Within strained cells' levels (r2SCAN, without spin-orbit coupling), rhombohedral AgBiSe2 is found to have a holes' deformation potential of 3.5 eV. Within HSE06 with independent particles, at long wavelengths, FeCrWO6 in #149 (wavelength: 193) is found to have a long-wave refractive index by independent particles on HSE06's bands of 2.47 and a long-wave birefringence by independent particles on HSE06's bands of 0.003. LiAl4O5(OH)3 in #160 was studied in DFT (r2SCAN), where its static dielectric constant equals 14. CsScP2S6 in P312 was studied in DFT (r2SCAN), where its electronic permittivity by r2SCAN equals 4.22. GeNb9O9Br20F in Cm was studied in DFT (r2SCAN), where its volume equals 24 Å³ per atom. the (10-12) apatite-type Pb3Y2Si3O12 surface was studied in DFT (r2SCAN) (remark: perhaps lowered by a distortion), where its surface energy equals 0.8 J/m². ordered In0.5Al0.5O in #227 was studied in hybrid DFT (HSE06), where its complexity factor of the holes in HSE06 equals 0.9, its hole mass in HSE06, in the lightest direction equals 0.27 mₑ, its hole mass in HSE06, in the heaviest direction equals 0.27 mₑ, its least vertical distance from the holes' band to the next, near its edge, in HSE06 equals 0.47 eV, its assured complexity factor of the holes in HSE06 equals 0.9 and its assured density-of-states mass of the holes in HSE06 equals 0.25 mₑ. Within DFT (r2SCAN), ScIr3B in #194 is found to have a formation energy of -0.5 eV per atom.